{"compound": "gaseous Ni(CH3N(CH3)CH2C(CH3)O)(dmap)", "system": "dmap: 1-dimethylamino-2-propoxide", "method": "ωB97M-V//ωB97X-D3(BJ)", "energy of the quartet relative to the doublet [kJ/mol]": 46.0}
{"compound": "Fe(CO)4⁺ + H + 2e⁻ channel in electron ionization of gaseous FeH(CO)4", "method": "PBE0-D3(BJ)//ωB97X-D3(BJ)", "remark": "not checked against measurements; a ground state's spin is unsure", "reaction threshold energy from thermochemistry at 0 K [eV]": 9.75}
{"compound": "Mo(NMe2)4 adsorbed on hydroxylated α-Al2O3(0001), with 15.3 bridging OH per nm²", "system": "coverage 0.73 per nm², intact", "method": "RPBE-D3//r²SCAN+rVV10", "remark": "not checked against measurements", "adsorbate binding energy Eb (more negative = stronger binding) [eV]": -0.86}
{"compound": "the gas-phase oxidative addition CuI + SiH2Cl2 → CuH(SiHCl2)I", "method": "ωB97X-D3(BJ)", "first reactant's Hirshfeld charge on copper [e]": 0.36, "Si–H bond length (reacting bond, second reactant) [angstrom]": 1.47, "Mayer bond order (MBO) of the reactive Si–H bond in the second reactant": 0.94, "Hirshfeld (stockholder) charge of silicon in the second reactant [e]": 0.35}
{"compound": "lone tin adatom on suspended monolayer 1H-MoS2 with one Mo vacancy and its entire first S coordination shell of six atoms also vacant", "method": "r²SCAN+rVV10", "remark": "not checked against measurements; the empty opening is metastable; the atom falls into the opening, which then holds it; leaving the opening costs more", "penetration barrier through the sheet from the landing site [eV]": 0.00}
{"compound": "pair of neutral Nb and Mo atoms in vacuum", "system": "pair energy minus the sum of the isolated-atom energies, lowest state found", "method": "scalar-relativistic MP2", "remark": "not checked against measurements", "interaction energy ΔE_int at 0.45 Å [eV]": 3505.8, "interaction energy ΔE_int at 0.5 Å [eV]": 2515.0, "interaction energy ΔE_int at 0.6 Å [eV]": 1406.8, "interaction energy ΔE_int at 0.7 Å [eV]": 841.6, "interaction energy ΔE_int at 0.8 Å [eV]": 509.0, "interaction energy ΔE_int at 0.9 Å [eV]": 302.4}
{"compound": "antiparallel PtSe2/ZrS2 heterobilayer with AbC BaC stacking (PtSe2 on top)", "system": "anion positions in capital letters, lowest plane first, strained to remove the lattice mismatch", "method": "rev-vdW-DF2", "remark": "not checked against measurements; sensitive to the choice of valence shells", "total energy relative to the AbC AcB stacking [meV per unit cell]": 16.62, "interlayer separation measured between the facing planes of atoms [angstrom]": 3.029}
{"compound": "adsorbate-free Ir (111) facet", "system": "surface Ir atom (bonded to 9 Ir, and to C and Al of the adsorbate; 0.2 Å above the adsorbate-free surface's top heavy atom) beside intact adsorbed AlMe2(OiPr), areal coverage of 0.98 per square nanometer", "method": "PBEsol ΔSCF on r²SCAN+rVV10 geometries", "remark": "its lab check passed, but had no case like this; partly dissociated, with a bond stretched by over 18%", "Ir 4f7/2 XPS peak position on a Fermi-referenced binding-energy scale calibrated with one measured line [eV]": 60.53, "ΔBE(Ir 4f7/2) vs. the substrate peak [eV]": -0.28}
{"compound": "gas-phase ion-pair formation e⁻ + GeMe3F → GeMe2F⁺ + CH3⁻ + e⁻", "method": "ωB97M-V//ωB97X-D3(BJ)", "remark": "not checked against measurements", "reaction threshold energy from thermochemistry at 0 K [eV]": 10.40}
{"compound": "amorphous 4:2:3 indium-gallium-zinc oxide", "system": "O atom (bonded to 3 In and 1 Zn at 2.05 to 2.40 Å), pristine, quenched model 2", "method": "DFT-r2SCAN", "remark": "such values missed their lab check; a learned potential made the glass", "oxygen-17 quadrupolar coupling C_Q [MHz]": 4.56, "EFG tensor asymmetry": 0.50}
{"compound": "N-substituted o-ZrO2 (Pca2₁, polar) with N on 3.12% of anion sites and compensating vacancies on 1.56% of O sites", "system": "film orientation: (111), biaxial strain: 0%, cell: Zr32O61N2", "method": "DFT (LDA)", "remark": "not checked against measurements", "average clamped static dielectric constant": 24.6, "through-thickness static dielectric constant at fixed strain": 25.0, "direction-averaged optical permittivity": 5.59, "εa at fixed strain (static, long axis)": 21.4, "static dielectric tensor component ε22 at constant strain": 26.1, "low-frequency dielectric constant along [001], the polar axis, at constant strain": 26.4}
{"compound": "WSi2", "space_group": "I4/mmm", "system": "free-standing 0.68 nm thick (110) film, 3 atomic layers, with 5.6 O atoms/nm² adsorbed in an ordered layer on the top face, 300 K, current along [1-10]", "method": "DFT-r2SCAN", "remark": "not checked against measurements", "ballistic conductance divided by width (Gb/W) [G₀/nm]": 6.07, "area-specific ballistic conductance G_bal/A [×10¹⁵ S/m²]": 0.689, "ratio of ballistic conductance per cross-sectional area to that of the bulk": 5.26, "(σ/τ)/(σ/τ)_bulk at equal constant τ": 2.55, "ballistic conductance normalised by that of the bare film for the same transport direction": 0.867}